Simulation summary

When an interstitial Ag atom in organosilicate glass (SiCOH) with CH3:Si = 1:1 (q = -1, average of the lowest-energy sites of the cells) is calculated with r²SCAN (remark: this method missed its lab check; the glass is a bond-switching model), the dNN of Ag is 1.82 angstrom.